DFT results

According to DD-r2SCAN, a Sc atom occupying a Zn lattice site (ScZn) in zinc-blende ZnS (global-minimum configuration found for each charge state) (remark: not checked against measurements) has an Ω_rel at q = 0 of 12.2 Å^3, a lower bound over defect orientations of the formation energy change per unit tensile biaxial strain in the (001) plane, defect charge 0 of -58 meV/%, a largest (most positive or least negative) strain derivative of the formation energy among defect orientations, (001) biaxial tension, q = 0 of -31 meV/%, a dE_f/dε for uniaxial stress ∥ [110] (ε > 0 in tension, q = 0, min. over orientations) of -30 meV/% and a strain derivative of the defect formation energy for uniaxial stress along [110] (tensile strain positive), charge state 0, maximum over defect orientations of -16 meV/%.
At the HSEsol level, an Os atom occupying a Ga lattice site (OsGa) in GaN (global-minimum configuration found for each charge state) (remark: not checked against measurements) shows a relaxation volume of the defect with charge +2, electron chemical potential at the VBM of 4.8 Å^3, a ΔV_rel (q = +2, EF = EC) of 16.6 Å^3, a linear strain dependence of the formation energy under in-plane biaxial tension on (001), defect charge +2, Fermi level pinned at the valence band edge of -184 meV/%, a lowest slope of formation energy vs. tensile strain among defect orientations, uniaxial stress along [100], charge +2, Fermi level at the valence band maximum of -67 meV/% and a strain coefficient of the formation energy (tension positive) for uniaxial loading along [100] with free lateral relaxation, most positive over orientations, charge +2, Fermi level at EV of -59 meV/%.
At the r2SCAN meta-GGA level, a H–Zn defect pair (H_i–Zn_Ga) in GaSb (global-minimum configuration found for each charge state) (remark: not checked against measurements) shows an Ω_rel at q = 0 of 10.7 Å^3, a biaxial strain coefficient of the formation energy, (001) plane, tensile strain positive, charge state q = 0 of -41 meV/%, a dE_f/dε for uniaxial stress ∥ [110] (ε > 0 in tension, q = 0, min. over orientations) of -24 meV/% and a strain derivative of the defect formation energy for uniaxial stress along [110] (tensile strain positive), charge state 0, maximum over defect orientations of -16 meV/%.
According to HSE06 hybrid DFT, a N–Al defect pair (NO–AlGe) in rutile GeO2 (global-minimum configuration found for each charge state) (remark: depends on the cell's size; not checked against measurements) has a relaxation volume of the defect with charge +4, electron chemical potential at the VBM of 16.4 Å^3, a ΔV_rel (q = +4, EF = EC) of 50.2 Å^3, a linear strain dependence of the formation energy under in-plane biaxial tension on (001), defect charge +4, Fermi level pinned at the valence band edge of -399 meV/%, a lowest slope of formation energy vs. tensile strain among defect orientations, uniaxial stress along [100], charge +4, Fermi level at the valence band maximum of -171 meV/% and a strain coefficient of the formation energy (tension positive) for uniaxial loading along [100] with free lateral relaxation, most positive over orientations, charge +4, Fermi level at EV of -48 meV/%.
At the DD-r2SCAN level, a vanadium atom occupying a Si lattice site neighboring a Mg atom occupying a Si lattice site in 4H-SiC (global-minimum configuration found for each charge state) (remark: not checked against measurements) shows an Ω_rel at q = 0 of 9.4 Å^3, a biaxial strain coefficient of the formation energy, (001) plane, tensile strain positive, charge state q = 0 of -259 meV/%, a dE_f/dε for uniaxial stress ∥ [100] (ε > 0 in tension, q = 0, min. over orientations) of -157 meV/% and a strain derivative of the defect formation energy for uniaxial stress along [100] (tensile strain positive), charge state 0, maximum over defect orientations of -76 meV/%.
According to r2SCAN meta-GGA, Al on Si's site next to F on O's site in α-quartz SiO2 (P3221) (in its lowest form at each charge) (remark: not checked against measurements) has an Ω_rel at q = 0 of 8.2 Å^3, a biaxial strain coefficient of the formation energy, (001) plane, tensile strain positive, charge state q = 0 of -36 meV/%, a dE_f/dε for uniaxial stress ∥ [100] (ε > 0 in tension, q = 0, min. over orientations) of -29 meV/% and a strain derivative of the defect formation energy for uniaxial stress along [100] (tensile strain positive), charge state 0, maximum over defect orientations of 1 meV/%.
According to DD-r2SCAN, a N–Al defect pair (NO–AlSc) in C-type Sc2O3 (global-minimum configuration found for each charge state) (remark: not checked against measurements) has an Ω_rel at q = 0 of -5.9 Å^3.
At the r2SCAN meta-GGA level, interstitial vanadium (V, which isn't a vacancy) in diamond-cubic Ge (Fd-3m) (in its lowest form at each charge) shows a relaxation volume of the defect with charge +1, electron chemical potential at the VBM of 12.4 Å^3, a ΔV_rel (q = +1, EF = EC) of 19.9 Å^3, a min. slope of formation energy vs. (001) biaxial tensile strain across orientational variants of the defect, q = +1, EF = VBM of -87 meV/%, a maximum dE_f/dε over defect orientations for biaxial tensile strain in the (001) plane, q = +1, EF at the VBM of -66 meV/%, a lowest slope of formation energy vs. tensile strain among defect orientations, uniaxial stress along [110], charge +1, Fermi level at the valence band maximum of -42 meV/% and a strain coefficient of the formation energy (tension positive) for uniaxial loading along [110] with free lateral relaxation, most positive over orientations, charge +1, Fermi level at EV of -32 meV/%.
At the HSE06 hybrid DFT level, Cl on O's site next to Nb on Zr's site in monoclinic ZrO2 (P21/c) (in its lowest form at each charge) (remark: not checked against measurements) shows an Ω_rel at q = 0 of 3.4 Å^3.
At the HSEsol level, a H–La defect pair (H_i–La_Hf) in hafnon (HfSiO4) (global-minimum configuration found for each charge state) (remark: not checked against measurements) shows a relaxation volume of the defect with charge +2, electron chemical potential at the VBM of 19.1 Å^3 and a ΔV_rel (q = +2, EF = EC) of 26.3 Å^3.
At the r2SCAN meta-GGA level, a Zn–F defect pair (ZnAl–FO) in sapphire (Al2O3) (global-minimum configuration found for each charge state) (remark: not checked against measurements) shows an Ω_rel at q = 0 of 5.8 Å^3, a biaxial strain coefficient of the formation energy, (001) plane, tensile strain positive, charge state q = 0 of -161 meV/%, a dE_f/dε for uniaxial stress ∥ [100] (ε > 0 in tension, q = 0, min. over orientations) of -77 meV/% and a strain derivative of the defect formation energy for uniaxial stress along [100] (tensile strain positive), charge state 0, maximum over defect orientations of -43 meV/%.
At the DD-r2SCAN level, a Cd atom occupying a Ga lattice site (CdGa) in beta-Ga2O3 (C2/m) (global-minimum configuration found for each charge state) (remark: not checked against measurements) shows a relaxation volume of the defect with charge -1, electron chemical potential at the VBM of 11.4 Å^3, a ΔV_rel (q = -1, EF = EC) of 4.2 Å^3, a linear strain dependence of the formation energy under in-plane biaxial tension on (001), defect charge -1, Fermi level pinned at the valence band edge of -225 meV/% and a strain sensitivity of the charged-state formation energy at the VBM, q = -1, uniaxial tensile stress along [100], signed per unit tensile strain of -46 meV/%.